First-principles data

We ran DFT-PBE on the (100) surface of MoFeP (space group Pnma) (8.8 Å film) (remark: doubtful) and found that its electronic DOS in a window of about ±0.2 eV centered on the Fermi energy is 1.085 states/eV per atom.